Calculated properties

Task: estimate the PBE0 result for a Re dopant on a Zn site (ReZn) in zinc peroxide (ZnO₂) in Pa3̄ (1 in every 8 substituted).
Answer: total magnetic moment per cell 7 Bohr magnetons and maximum site-projected spin moment 0.814 Bohr magnetons

Q: What does DFT (PBEsol) give for a sheet of NiNb2S4Se2?
A: The DOS within ~0.4 eV of EF is 0.203 states/eV per atom.

Task: estimate the DFT (PBEsol) result for intermetallic Fe₅Pt₂PdNi₂ in P4mm.
Answer: formation energy from the elements -0.08 eV/atom

Q: What does DFT (r2SCAN) give for a (100)-oriented CaBiO₂I surface in I4mm (8.0 Å thick)?
A: The calculated lowest direct band-gap energy E_dir is 2.656 eV.

Q: What does MACE-MPA-0 (machine-learned potential) give for TiHf2NbO8 in Cmmm (remark: without LO-TO splitting)?
A: The highest optical phonon frequency at Γ is 683 1/cm.

Task: estimate the OFR2 result for iridium gallium germanide (IrGaGe₂) in Cmcm.
Answer: DOS within ~0.2 eV of EF 0.203 states/eV per atom

Task: estimate the TM result for the neutral C self-interstitial (Cᵢ) in vanadium carbide (V₄C₃) in Cmmm (C-rich environment, 28 atoms per supercell) (remark: doubtful: it includes the strain energy of another functional's geometry).
Answer: formation energy -0.85 eV

Q: What does AM05 give for β-silicon nitride in P6₃/m?
A: The calculated largest energy gap near the Fermi level is 4.189 eV and the calculated gap between the highest occupied and lowest unoccupied levels is 4.189 eV.
Experimentally, Si3N4 (amorphous) has a band gap of 5.0 eV (stoichiometric).

Task: estimate the DFT (r2SCAN) result for intermetallic Ag₁₂InSn₂ in I4/m.
Answer: volume 18.4 Å^3/atom

Q: What does r2SCAN+SOC give for Ba₂Ca₂SbBiS in I4mm?
A: The volume is 36.0 Å^3/atom.

Q: What does DFT (PBEsol) give for the (112̄0) surface plane of chromium gallium carbide (Cr₂GaC) in R3̄m (7.1 Å thick)?
A: The vacuum work function is 4.14 eV.

Task: estimate the MACE-MPA-0 (machine-learned potential) result for the (110) surface of Pt5Ni4Cu in P4/mmm (5.7 Å film).
Answer: surface energy 1.88 J/m^2

Task: estimate the r2SCAN+rVV10 result for a (112̄0)-oriented intermetallic IrRh₂CoAl₄ surface in R3̄m (4.2 Å thick).
Answer: net magnetization 0.20 μ_B/atom

Q: What does DFT (LDA) give for a (110)-oriented intermetallic ZrTiCoPd surface in P4mm (6.3 Å thick)?
A: The DOS within ~0.2 eV of EF is 0.993 states/eV per atom.

Q: What does MACE-MPA-0 (machine-learned potential) give for Ba5Se2S2Te in Immm?
A: The formation energy from the elements is -1.99 eV/atom.

Task: estimate the MACE-MPA-0 (machine-learned potential) result for intermetallic Ag₃AuIn₄Sn₄ in P4̄3m.
Answer: vt (polycrystal) 1.309 km/s and Debye temperature (elastic) 149.1 K